Relaxed structures from a DFT study of these cases:
- an O vacancy with added H near the interface of amorphous SiO2 on β-Ga2O3(-201)
- an O vacancy near the interface of amorphous SiO2 on β-Ga2O3(-201)

They can include metastable forms and reference structures, such as a clean host or a free molecule. Learned potentials proposed many of the starting structures, and made any amorphous part.

A periodic cell (Ga60HO155Si33, charge +2, net moment 1 μB), relaxed in r2SCAN:
249
Lattice="10.5862 0 0 0.3246 10.5813 0 0 0 27.0751" pbc="T T T"
Ga 4.116 6.838 0.296
Ga 8.014 0.608 0.36
Ga 10.305 2.904 0.587
Ga 1.781 4.793 0.684
O 9.793 1.134 0.851
O 3.539 5.173 0.903
O 5.841 7.184 0.897
O 8.07 9.417 0.905
O 8.98 6.548 1.047
O 1.462 3.055 1.138
O 2.089 0.39 1.222
Ga 6.394 8.852 1.274
O 10.776 8.908 1.257
O 6.945 1.654 1.407
O 3.055 8.018 1.363
O 4.171 2.416 1.539
O 9.11 3.866 1.546
O 6.309 4.499 1.479
O 5.164 10.144 1.495
O 0.855 6.006 1.674
Ga 0.152 0.086 2.266
Ga 7.484 3.253 2.257
Ga 4.587 4.234 2.294
Ga 6.653 6.144 2.314
Ga 9.06 8.464 2.259
Ga 5.413 1.147 2.415
Ga 1.493 7.574 2.415
Ga 3.543 9.622 2.368
Ga 2.395 2.098 2.462
Ga 9.726 5.473 2.517
O 7.231 8 2.963
O 0.777 1.522 3.346
O 1.745 9.343 3.308
O 9.554 10.054 3.272
O 3.54 0.811 3.423
O 5.719 2.866 3.428
O 3.019 3.679 3.385
O 7.993 5.311 3.435
O 5.141 5.733 3.417
O 10.075 7.298 3.404
O 8.519 2.294 3.645
O 4.567 8.581 3.648
O 6.418 0.086 3.662
O 0.17 4.382 3.705
O 2.36 6.54 3.754
Ga 8.088 0.603 4.192
Ga 10.213 2.713 4.2
Ga 1.868 4.838 4.226
Ga 4.063 6.926 4.256
Ga 6.239 9.018 4.259
Ga 1.561 9.448 5.206
Ga 3.448 0.957 5.298
Ga 5.608 3.096 5.267
Ga 7.797 5.244 5.279
Ga 9.959 7.339 5.271
O 7.299 3.565 5.838
O 1.057 7.792 5.827
O 3.244 9.862 5.811
O 5.131 1.419 5.862
O 9.488 5.664 5.875
O 0.076 0.058 6.002
O 6.607 6.439 6.004
O 8.751 8.537 5.969
O 7.92 0.737 6.056
O 2.287 2.164 6.053
O 10.111 2.83 6.066
O 4.456 4.28 6.058
O 1.7 4.932 6.078
O 3.871 7.061 6.092
O 6.042 9.181 6.072
Ga 9.424 10.052 7.033
Ga 6.125 0.38 7.124
Ga 0.731 1.573 7.067
Ga 8.327 2.478 7.065
Ga 2.92 3.687 7.101
Ga 10.533 4.567 7.093
Ga 5.073 5.821 7.082
Ga 2.1 6.698 7.06
Ga 7.23 7.944 7.083
Ga 4.254 8.829 7.097
O 9.528 1.238 8.079
O 1.145 3.327 8.129
O 3.289 5.435 8.082
O 0.566 6.102 8.11
O 5.473 7.581 8.071
O 2.707 8.229 8.095
O 7.648 9.69 8.064
O 4.876 10.377 8.098
O 6.805 1.904 8.172
O 8.976 3.969 8.154
O 1.731 0.516 8.322
O 6.118 4.755 8.307
O 8.281 6.851 8.28
O 10.436 8.976 8.259
O 3.951 2.634 8.377
Ga 9.975 7.295 8.835
Ga 7.803 5.183 8.874
Ga 1.542 9.417 8.866
Ga 3.411 0.961 8.981
Ga 5.626 3.101 8.956
Ga 9.362 1.369 9.913
Ga 3.096 5.58 9.919
Ga 5.267 7.751 9.918
Ga 7.46 9.803 9.921
Ga 1.044 3.417 9.997
O 4.794 6.04 10.389
O 6.997 8.096 10.417
O 9.146 10.297 10.429
O 0.404 1.823 10.598
O 2.697 3.917 10.603
O 5.943 0.354 10.704
O 2.034 6.842 10.706
O 9.838 7.33 10.693
O 4.17 8.971 10.663
O 1.323 9.479 10.703
O 3.143 1.181 10.794
O 5.69 3.302 10.843
O 10.47 4.639 10.833
O 7.721 5.218 10.755
O 8.296 2.352 11.261
Ga 7.997 7.044 11.619
Ga 10.232 9.206 11.616
Ga 5.612 5.029 11.701
Ga 0.561 6.234 11.682
Ga 6.426 1.751 11.827
Ga 8.945 4.187 11.808
Ga 2.703 8.395 11.754
Ga 1.489 0.719 11.909
Ga 3.543 2.831 12.049
Ga 4.649 10.458 11.952
O 8.666 8.665 12.47
O 6.379 6.425 12.618
O 10.379 0.209 12.656
O 4.807 1.611 12.74
O 2.945 10.027 12.706
O 0.73 7.885 12.823
Ga 9.122 1.451 12.94
O 1.922 2.338 12.931
O 4.231 4.442 12.877
O 1.466 5.175 12.984
O 8.953 5.922 12.956
O 3.686 7.272 12.952
O 5.722 9.373 13.137
O 7.463 0.783 13.28
O 9.654 3.179 13.288
Ga 7.49 9.531 13.542
Ga 0.835 3.584 13.733
H 6.817 3.689 13.652
Ga 3.111 5.725 13.683
Ga 5.409 7.636 13.712
Si 8.422 6.564 14.442
O 7.369 7.83 14.494
Si 0.573 7.897 14.463
O 0.871 9.391 14.943
O 1.676 6.849 15.041
O 9.784 7.243 15.025
Si 6.976 3.897 15.129
O 7.826 5.284 15.271
O 0.691 4.224 15.431
O 4.779 7.232 15.368
O 9.216 0.357 15.634
O 7.68 2.542 15.66
O 3.111 5.144 15.715
O 5.503 4.018 15.79
Si 1.469 5.506 15.979
Si 0.458 10.419 16.119
O 1.097 1.132 16.315
Si 8.1 1.211 16.485
O 3.174 2.768 16.451
Si 4.091 4.082 16.555
Si 4.806 8.01 16.752
O 3.855 9.348 16.841
O 6.823 0.32 16.926
O 6.338 8.45 17.124
Si 2.068 1.974 17.333
O 0.886 5.968 17.377
O 0.475 9.512 17.441
O 8.923 1.631 17.797
O 4.204 7.107 17.972
Si 6.704 9.743 18.018
O 4.282 4.543 18.094
O 2.978 1.022 18.238
O 8.138 4.103 18.177
O 1.245 2.937 18.344
Si 3.761 10.073 18.307
O 9.077 6.421 18.703
O 6.406 6.026 18.757
Si 10.697 6.27 18.779
O 5.315 10.072 18.841
Si 8.459 2.697 18.909
Si 4.796 5.905 18.861
Si 0.944 9.191 18.963
O 7.95 9.473 19.023
Si 7.855 5.425 19.086
O 2.537 9.408 19.16
O 0.684 7.65 19.336
O 7.051 2.215 19.556
O 0.491 5.049 19.747
Si 0.604 3.439 19.76
O 10.496 10.1 19.839
O 9.704 2.809 19.927
Si 8.949 9.781 20.273
O 4.279 5.995 20.387
O 7.843 4.955 20.631
Si 6.882 1.568 21.042
O 8.012 0.429 21.107
O 1.453 3.061 21.059
O 5.395 0.963 21.211
O 9.066 8.546 21.317
O 3.247 10.348 21.735
Si 7.253 4.353 22.022
Si 4.362 5.634 21.981
O 7.274 2.733 22.09
Si 4.109 0.836 22.18
O 5.697 4.747 22.188
O 3.511 2.307 22.377
Si 2.314 3.37 22.388
O 3.004 4.83 22.377
O 0.852 8.825 22.553
Si 9.793 8.665 22.765
Si 2.125 9.816 22.837
O 4.501 6.914 22.973
O 8.226 4.936 23.164
O 1.148 0.606 23.37
O 9.228 10.014 23.492
O 4.664 0.392 23.633
O 9.31 7.356 23.592
O 1.371 3.156 23.724
O 3.046 9.216 24.025
Si 8.252 6.231 24.128
O 6.728 6.69 24.291
Si 0.833 1.783 24.397
Si 5.197 7.161 24.443
O 9.836 1.651 24.727
Si 4.385 9.904 24.661
Si 8.945 0.265 24.868
O 5.432 8.722 24.884
O 8.721 5.78 25.599
O 4.26 6.54 25.599
O 7.627 0.717 25.664
O 1.533 1.514 25.866
O 9.92 9.748 25.907
O 3.699 0.058 26.072
O 0.227 7.256 26.294
O 1.8 9.42 26.339
Si 2.204 0.246 26.644
O 0.161 4.649 26.698
Si 9.795 6.052 26.741
Si 0.364 8.81 26.669

A periodic cell (Ga60HO155Si33, charge +3), relaxed in r2SCAN:
249
Lattice="10.5862 0 0 0.3246 10.5813 0 0 0 27.0751" pbc="T T T"
Ga 4.107 6.846 0.34
Ga 8.022 0.596 0.367
Ga 10.303 2.878 0.595
Ga 1.787 4.762 0.657
O 9.814 1.098 0.825
O 3.537 5.166 0.864
O 5.847 7.171 0.901
O 8.083 9.393 0.881
O 8.984 6.493 0.993
O 1.449 3.04 1.133
O 2.08 0.335 1.225
O 10.771 8.877 1.243
Ga 6.407 8.839 1.278
O 6.983 1.631 1.426
O 6.329 4.474 1.448
O 3.052 8.009 1.398
O 4.144 2.381 1.47
O 5.168 10.11 1.505
O 9.119 3.828 1.568
O 0.873 5.966 1.682
Ga 4.59 4.09 2.196
Ga 0.19 0.085 2.254
Ga 5.347 1.211 2.313
Ga 7.481 3.238 2.281
Ga 6.623 6.104 2.307
Ga 9.063 8.477 2.261
Ga 2.506 2.102 2.4
Ga 1.482 7.554 2.405
Ga 3.552 9.615 2.392
Ga 9.729 5.448 2.475
O 7.239 8.001 2.963
O 0.829 1.516 3.323
O 1.732 9.319 3.316
O 9.564 10.061 3.259
O 3.529 0.742 3.448
O 5.822 2.875 3.441
O 3.027 3.67 3.423
O 8.001 5.314 3.425
O 5.124 5.676 3.391
O 10.076 7.286 3.385
O 6.382 0.12 3.654
O 8.549 2.301 3.686
O 0.141 4.402 3.745
O 4.555 8.56 3.681
O 2.328 6.559 3.796
Ga 8.065 0.61 4.137
Ga 10.266 2.688 4.162
Ga 1.867 4.827 4.182
Ga 4.068 6.881 4.211
Ga 6.23 9.043 4.218
Ga 5.665 3.067 5.229
Ga 9.994 7.302 5.241
Ga 1.599 9.415 5.188
Ga 3.485 0.925 5.276
Ga 7.842 5.205 5.252
O 5.145 1.421 5.912
O 7.33 3.559 5.9
O 9.506 5.656 5.918
O 1.062 7.784 5.871
O 3.256 9.848 5.861
O 0.127 0.017 6.026
O 7.949 0.703 6.045
O 6.662 6.4 6.018
O 8.802 8.502 5.98
O 2.339 2.119 6.09
O 10.168 2.794 6.063
O 4.536 4.217 6.127
O 1.729 4.906 6.073
O 3.903 7.025 6.079
O 6.076 9.161 6.061
Ga 0.78 1.533 7.049
Ga 8.399 2.434 7.018
Ga 5.119 5.807 7.04
Ga 2.136 6.668 7.026
Ga 7.277 7.918 7.043
Ga 9.47 10.013 7
Ga 6.171 0.331 7.079
Ga 2.946 3.661 7.063
Ga 10.586 4.534 7.069
Ga 4.29 8.799 7.073
O 9.567 1.195 8.076
O 1.194 3.295 8.145
O 3.325 5.397 8.066
O 0.621 6.061 8.142
O 5.512 7.554 8.059
O 2.756 8.18 8.119
O 7.682 9.656 8.062
O 4.93 10.339 8.124
O 6.87 1.859 8.186
O 9.046 3.916 8.162
O 6.166 4.781 8.35
O 8.315 6.865 8.31
O 10.454 8.97 8.31
O 1.752 0.5 8.368
O 3.948 2.629 8.447
Ga 5.657 3.086 8.742
Ga 7.898 5.168 8.803
Ga 10.028 7.267 8.825
Ga 1.584 9.382 8.845
Ga 3.45 0.917 8.976
Ga 9.399 1.313 9.887
Ga 3.085 5.55 9.861
Ga 5.298 7.726 9.878
Ga 7.479 9.756 9.894
Ga 1.097 3.358 9.989
O 4.775 6.026 10.39
O 7.009 8.064 10.468
O 9.138 10.278 10.486
O 0.406 1.796 10.643
O 5.978 0.318 10.725
O 2.739 3.899 10.662
H 6.783 3.961 10.705
O 7.856 5.15 10.719
O 2.072 6.811 10.716
O 9.87 7.279 10.715
O 4.218 8.941 10.669
O 1.354 9.445 10.711
O 3.15 1.143 10.814
O 5.932 3.453 10.86
O 10.556 4.585 10.88
O 8.326 2.313 11.296
Ga 8.027 6.971 11.619
Ga 10.247 9.145 11.602
Ga 0.618 6.195 11.675
Ga 2.748 8.363 11.729
Ga 6.508 1.676 11.848
Ga 9.036 4.148 11.838
Ga 1.498 0.633 11.89
Ga 5.333 5.159 11.874
Ga 4.68 10.437 11.919
Ga 3.463 2.781 12.113
O 8.708 8.583 12.515
O 10.406 0.133 12.677
O 4.857 1.662 12.675
O 6.393 6.387 12.656
O 2.994 9.979 12.714
O 0.77 7.84 12.837
Ga 9.175 1.4 12.922
O 3.748 7.191 12.907
O 1.9 2.261 12.994
O 4.155 4.381 13.036
O 1.459 5.146 13.038
O 8.904 5.841 13.04
O 5.75 9.375 13.163
O 7.507 0.751 13.322
O 9.67 3.129 13.334
Ga 7.527 9.489 13.533
Ga 5.433 7.643 13.729
Ga 0.843 3.545 13.774
Ga 3.058 5.766 13.779
Si 8.44 6.534 14.506
O 7.372 7.784 14.541
Si 0.597 7.877 14.464
O 1.715 6.818 15.049
O 0.895 9.37 14.955
O 9.817 7.222 15.05
O 4.707 7.259 15.351
O 0.721 4.196 15.482
O 7.898 5.3 15.482
O 9.234 0.381 15.617
O 7.658 2.584 15.746
O 3.127 5.133 15.847
Si 1.482 5.489 16.023
Si 0.483 10.436 16.094
O 5.601 4.126 16.2
Si 7.212 4.057 16.233
O 1.103 1.168 16.293
Si 8.079 1.165 16.458
O 3.236 2.747 16.575
Si 4.722 8.042 16.733
Si 4.071 4.104 16.751
O 3.798 9.396 16.832
O 6.798 0.279 16.873
O 6.262 8.439 17.126
Si 2.037 1.982 17.371
O 0.846 6.022 17.367
O 0.465 9.565 17.433
O 8.839 1.615 17.811
O 7.774 4.082 17.908
O 4.077 7.138 17.932
Si 6.654 9.736 18.004
O 2.845 0.993 18.328
O 1.185 2.97 18.34
O 4.117 4.584 18.294
Si 3.698 10.063 18.329
O 9.007 6.265 18.575
O 6.275 6.102 18.69
Si 10.641 6.292 18.755
O 5.27 10.096 18.819
Si 8.3 2.682 18.862
Si 4.649 6.006 18.913
Si 7.69 5.474 19.017
Si 0.892 9.224 18.96
O 7.913 9.484 18.998
O 2.496 9.322 19.155
O 0.478 7.711 19.311
O 6.902 2.268 19.524
Si 0.531 3.517 19.735
O 0.518 5.129 19.743
O 9.546 3.07 19.757
O 10.466 10.171 19.812
Si 8.922 9.828 20.246
O 4.205 6.194 20.43
O 7.695 4.849 20.47
O 8.016 0.535 21.002
Si 6.803 1.581 21.034
O 1.224 3.077 21.091
O 5.376 0.883 21.23
O 9.017 8.608 21.294
O 3.213 10.31 21.688
Si 7.154 4.374 21.965
Si 4.268 5.678 21.989
Si 4.023 0.847 22.133
O 3.443 2.337 22.09
O 7.194 2.761 22.056
O 5.604 4.768 22.088
Si 2.238 3.367 22.333
O 2.912 4.838 22.285
O 0.811 8.829 22.515
Si 9.752 8.713 22.754
Si 2.094 9.805 22.819
O 8.173 5.037 23
O 4.435 6.906 23.005
O 1.136 0.616 23.309
O 9.212 10.081 23.452
O 9.237 7.409 23.558
O 4.467 0.559 23.655
O 1.427 3.123 23.732
O 3.019 9.217 24.001
Si 8.215 6.251 24.089
O 6.681 6.642 24.308
Si 0.876 1.749 24.409
Si 5.183 7.222 24.436
O 5.496 8.81 24.641
Si 4.358 9.93 24.624
O 9.882 1.642 24.753
Si 8.964 0.269 24.876
O 8.752 5.727 25.503
O 4.234 6.726 25.622
O 7.65 0.722 25.665
O 1.618 1.447 25.834
O 9.928 9.697 25.848
O 4.054 10.512 26.104
O 10.806 7.223 26.261
O 1.797 9.377 26.331
Si 2.235 0.181 26.66
O 0.153 4.617 26.676
Si 9.789 6.011 26.691
Si 0.359 8.773 26.655

A periodic cell (Ga60HO155Si33, charge +3), relaxed in r2SCAN:
249
Lattice="10.5862 0 0 0.3246 10.5813 0 0 0 27.0751" pbc="T T T"
Ga 4.097 6.854 0.34
Ga 8.01 0.608 0.367
Ga 10.29 2.889 0.603
Ga 1.776 4.771 0.664
O 9.803 1.109 0.825
O 3.526 5.176 0.864
O 5.837 7.185 0.897
O 8.071 9.407 0.882
O 8.971 6.504 0.999
O 1.439 3.046 1.131
O 2.069 0.341 1.229
O 10.758 8.888 1.248
Ga 6.395 8.852 1.282
O 6.97 1.644 1.425
O 6.316 4.485 1.448
O 3.042 8.017 1.402
O 4.131 2.392 1.474
O 5.155 10.121 1.513
O 9.107 3.84 1.575
O 0.86 5.976 1.686
Ga 4.578 4.101 2.202
Ga 0.175 0.097 2.26
Ga 5.335 1.224 2.318
Ga 7.466 3.25 2.285
Ga 6.611 6.116 2.305
Ga 9.05 8.49 2.266
Ga 2.492 2.112 2.404
Ga 1.474 7.561 2.412
Ga 3.54 9.624 2.398
Ga 9.717 5.46 2.483
O 7.225 8.014 2.964
O 0.811 1.531 3.328
O 1.718 9.326 3.321
O 9.549 10.075 3.264
O 5.808 2.888 3.447
O 3.009 3.682 3.42
O 7.987 5.329 3.428
O 5.109 5.692 3.383
O 10.063 7.298 3.391
O 3.511 0.753 3.451
O 6.369 0.132 3.653
O 8.534 2.315 3.687
O 4.54 8.57 3.689
O 10.715 4.416 3.754
O 2.314 6.568 3.807
Ga 8.048 0.626 4.142
Ga 10.248 2.704 4.17
Ga 1.857 4.835 4.199
Ga 4.056 6.889 4.219
Ga 6.216 9.057 4.221
Ga 5.64 3.084 5.239
Ga 9.978 7.306 5.246
Ga 1.585 9.418 5.192
Ga 3.467 0.937 5.279
Ga 7.821 5.218 5.253
O 5.128 1.431 5.906
O 7.309 3.574 5.903
O 9.484 5.664 5.928
O 1.041 7.793 5.887
O 3.237 9.861 5.869
O 0.11 0.023 6.028
O 7.932 0.72 6.049
O 6.639 6.407 6.021
O 8.784 8.506 5.984
O 2.319 2.134 6.091
O 10.139 2.811 6.074
O 4.49 4.252 6.078
O 1.708 4.914 6.088
O 3.887 7.04 6.085
O 6.065 9.177 6.063
Ga 0.762 1.548 7.038
Ga 8.356 2.457 7.038
Ga 5.095 5.8 7.043
Ga 2.121 6.671 7.036
Ga 7.251 7.929 7.045
Ga 9.446 10.021 6.989
Ga 6.152 0.361 7.091
Ga 2.95 3.668 7.073
Ga 10.561 4.543 7.08
Ga 4.279 8.805 7.07
O 9.558 1.207 8.064
O 3.31 5.412 8.07
O 5.502 7.568 8.057
O 2.74 8.189 8.119
O 7.679 9.681 8.065
O 4.916 10.345 8.123
O 6.853 1.869 8.209
O 1.161 3.305 8.153
O 9.012 3.932 8.201
O 0.595 6.069 8.156
O 6.108 4.756 8.339
O 8.281 6.869 8.313
O 10.417 8.992 8.335
O 1.722 0.519 8.378
O 3.955 2.635 8.419
Ga 7.815 5.175 8.797
Ga 9.993 7.275 8.817
Ga 1.567 9.389 8.831
Ga 5.655 3.074 8.919
Ga 3.437 0.939 8.952
Ga 9.447 1.309 9.856
Ga 3.118 5.568 9.876
Ga 5.3 7.756 9.876
Ga 7.471 9.819 9.888
Ga 1.075 3.392 9.99
O 4.792 6.064 10.401
O 7.007 8.131 10.46
O 2.703 3.93 10.641
O 9.114 10.357 10.56
O 5.975 0.346 10.743
O 0.387 1.837 10.681
O 7.719 5.251 10.716
O 2.069 6.817 10.719
O 9.857 7.283 10.716
O 4.215 8.966 10.666
O 1.347 9.461 10.701
O 3.169 1.169 10.794
O 5.716 3.286 10.849
O 10.512 4.568 10.964
O 8.332 2.41 11.435
Ga 8.004 7.036 11.607
Ga 10.267 9.145 11.608
Ga 8.895 4.23 11.749
Ga 5.631 5.031 11.653
Ga 0.618 6.202 11.679
Ga 2.749 8.375 11.717
Ga 6.435 1.745 11.847
Ga 1.54 0.66 11.88
Ga 4.694 10.43 11.949
Ga 3.6 2.799 11.995
O 8.726 8.59 12.53
O 6.41 6.392 12.625
O 10.447 0.141 12.684
O 2.989 9.988 12.707
O 4.835 1.59 12.763
O 0.76 7.829 12.828
Ga 9.133 1.313 12.859
O 1.991 2.285 12.93
O 4.304 4.402 12.894
O 3.721 7.259 12.936
O 1.519 5.149 13.024
O 8.903 5.765 13.042
O 5.756 9.344 13.167
O 7.488 0.738 13.351
Ga 7.52 9.477 13.55
O 9.729 3.026 13.558
Ga 3.185 5.699 13.63
Ga 5.432 7.605 13.698
Ga 1.018 3.534 13.771
H 9.296 3.242 14.405
Si 8.448 6.51 14.496
O 7.394 7.758 14.539
Si 0.618 7.856 14.46
O 0.888 9.359 14.94
O 1.745 6.834 15.049
O 9.837 7.177 15.025
O 0.748 4.202 15.447
O 4.772 7.226 15.352
O 7.924 5.262 15.476
O 9.243 0.359 15.63
O 7.755 2.599 15.728
O 3.168 5.105 15.794
Si 1.535 5.5 15.982
Si 0.5 10.42 16.085
O 5.62 4.063 16.199
O 1.108 1.164 16.271
Si 7.223 4.045 16.255
Si 8.1 1.152 16.467
O 3.236 2.736 16.576
Si 4.08 4.089 16.735
Si 4.759 8.032 16.716
O 3.826 9.383 16.817
O 6.794 0.307 16.876
O 6.293 8.449 17.12
Si 2.04 1.962 17.366
O 0.892 5.975 17.351
O 0.5 9.557 17.427
O 8.848 1.604 17.823
O 7.783 4.062 17.916
O 4.111 7.14 17.924
Si 6.666 9.745 18.003
O 2.844 0.966 18.314
O 1.18 2.94 18.336
O 4.134 4.585 18.272
Si 3.714 10.041 18.317
O 9.038 6.233 18.554
O 6.301 6.091 18.675
Si 10.677 6.262 18.728
O 5.281 10.094 18.817
Si 8.307 2.665 18.88
Si 4.672 6.001 18.901
Si 7.715 5.467 19.02
Si 0.916 9.203 18.953
O 7.932 9.498 18.989
O 2.521 9.293 19.151
O 0.498 7.687 19.284
O 6.904 2.261 19.535
Si 0.543 3.498 19.734
O 0.543 5.11 19.734
O 9.554 3.062 19.768
O 10.491 10.149 19.805
Si 8.944 9.826 20.241
O 4.231 6.182 20.419
O 7.711 4.849 20.475
O 8.048 0.542 20.994
Si 6.819 1.571 21.047
O 1.24 3.057 21.086
O 5.401 0.859 21.252
O 9.023 8.609 21.292
O 3.225 10.299 21.692
Si 7.167 4.37 21.971
Si 4.28 5.67 21.981
Si 4.035 0.835 22.139
O 3.462 2.328 22.078
O 7.21 2.757 22.061
O 5.617 4.763 22.088
Si 2.255 3.355 22.327
O 2.924 4.828 22.267
O 0.812 8.827 22.516
Si 9.754 8.715 22.757
Si 2.099 9.8 22.82
O 8.184 5.036 23.006
O 4.434 6.899 22.998
O 1.144 0.615 23.303
O 9.213 10.084 23.451
O 9.235 7.412 23.558
O 4.46 0.559 23.668
O 1.445 3.117 23.726
O 3.017 9.21 24.006
Si 8.214 6.253 24.092
O 6.676 6.638 24.298
Si 0.886 1.746 24.406
Si 5.179 7.219 24.433
O 5.496 8.807 24.637
Si 4.355 9.924 24.632
O 9.891 1.643 24.746
Si 8.966 0.276 24.876
O 8.742 5.738 25.51
O 4.23 6.728 25.621
O 7.652 0.738 25.66
O 1.627 1.445 25.83
O 9.921 9.702 25.849
O 4.052 10.5 26.114
O 10.796 7.23 26.268
O 1.788 9.38 26.335
Si 2.232 0.181 26.667
O 0.141 4.625 26.682
Si 9.779 6.02 26.7
Si 0.349 8.78 26.662
